ωB97X-D3(BJ) run on gas-phase adduct of MoF5 with SiHCl3 preceding the silylation step that forms Mo(SiCl3)F4 and HF, in the doublet electronic state finished: H–F distance (bond formed in the reaction) = 2.63 Å, H–F Mayer BO (bond made in the reaction) = 0.00
r²SCAN run on a-InGaO (In:Ga = 1:5), Ga atom (bonded to 4 O; to 5 O without the defect; 2.01 Å from the defect) at an O vacancy (charge +2; the missing O was bonded to 1 In and 2 Ga; nearest metals In at 1.9 Å, Ga at 2.0 Å, Ga at 2.6 Å, Ga at 2.7 Å and In at 3.3 Å) (remark: not checked against measurements; a learned potential made the glass; includes a lasting rearrangement of the glass; without the cell's charged background, about 0.2 eV higher per unit of positive charge; with the core hole its sign may differ) finished: initial-state ΔBE(Ga 1s) vs. the Ga mean in the defect-free film = 0.09 eV, ΔE_B(Ga 1s, initial state) with respect to the same site in the defect-free cell = 0.38 eV
r²SCAN on r²SCAN+rVV10 geometries run on ZrSiO4 (amorphous), one H2 molecule, lowest-energy interstitial site of one cell, centre 2.52 Å from the nearest pristine host atom, shortest contact with the host H···O 2.34 Å (remark: not checked against measurements; a learned potential made the glass) finished: E_sol (vs. free gas, < 0 if bound) = 0.02 eV
harmonic transition-state theory on RPBE//rev-vdW-DF2 run on reaction Rh(MeCp)(chd)* → Rh(chd)* + (MeCp)* on Rh(111) precovered with 7.6 CO per nm², 1.57 nm² cell, chd: 1,3-cyclohexadiene (remark: the saddle is mainly another motion than the bond's breaking; may be too fast, as any rise to the separated fragments isn't counted; the reactant is unbound in this method, so this means little) finished: log10 of the forward rate constant in s⁻¹ at 200 °C = 6.9, log10 of the forward rate constant in s⁻¹ at 300 °C = 7.8, log10 of the forward rate constant in s⁻¹ at 400 °C = 8.5
r²SCAN+rVV10 run on α-quartz SiO2(10-10) with 7.6 vicinal silanols per nm², etch step (*O)2SiF2 + HF(g) → (*O)SiF3 + *OH (HF breaking the Si-O back bond, with a neighbouring group of the surface as the proton's relay; once the site has reacted with 1 HF), 1.31 nm² cell finished: vacuum-aligned HOMO level of the starting slab = -8.29 eV, position of the slab's lowest empty level prior to reaction, with the vacuum level set to zero = -2.08 eV, change in surface-normal dipole per cell at the TS vs. the pre-reaction surface (outward positive) = -0.22 e Å
transition-state theory on r²SCAN+rVV10 run on β-Si3N4(10-10) with 4.5 NH2 and 4.5 NH per nm², etch step (*N)Si(OH)3 + H2O(g) → *NH + Si(OH)4(g) (H2O breaking the last Si-N back bond; once the site has reacted with 2 H2O; the site also has a dative bond to *NH2), 1.32 nm² cell (remark: this method missed its lab check on barriers; a barrierless path may exist; a higher saddle may lie on the way; a lower path may exist) finished: log base 10 of the number of barrier crossings per second per open site from the gas at 250 °C and 1 Torr = -1.8, log base 10 of the number of barrier crossings per second per open site from the gas at 600 °C and 1 Torr = -0.2, base-10 logarithm of the first-order rate constant in s⁻¹ for reaction of the adsorbed reactant at 25 °C = -5.9, base-10 logarithm of the first-order rate constant in s⁻¹ for reaction of the adsorbed reactant at 250 °C = 1.9, base-10 logarithm of the first-order rate constant in s⁻¹ for reaction of the adsorbed reactant at 600 °C = 6.0
r²SCAN run on PtAl2 [Fm-3m, No. 225], F trapped at a vacancy of Al, F–Al coordination number 2, V_Al rearranged to V_Pt + Pt_Al (remark: not checked against measurements; the lowest interstitial has a host atom off its site, which may take a high barrier to reach; in the undisturbed crystal it would dissolve less, bind to vacancies more strongly and perhaps move faster) finished: interstitial F–vacancy binding energy without zero-point correction (positive = attractive) = 0.38 eV, E_b of interstitial F to the vacancy (with ZPE, E_b > 0 for attraction) = 0.38 eV
B3LYP-D4/C-PCM run on third transition state in the aqueous cleavage of the Si-O bond of Si(OH)3-OH by H3PO4, 2 further explicit waters, etchant at 1 mol/L, associative path; at this point: Si-O breaks finished: Si–O(leaving group) distance = 2.251 Å, magnitude of the unstable-mode frequency = 74 1/cm